Simulation summary

[TeCl<sub>6</sub>]²⁻ in aqueous solution (S = 0 state in an octahedral environment) was studied in ωB97M-V/SMD//B3LYP-D4 with no outer waters, where its Wiberg bond order from Te to Cl equals 0.48.